DFT-r2SCAN gives Pd at the Σ13 (431)[-111] STGB in bcc Mo (substitutional at the most open Mo site, one solute per 1.01 nm²) (remark: this method missed its lab check) a ΔE_seg (bulk Mo substitutional reference, negative = exothermic segregation) of -0.57 eV.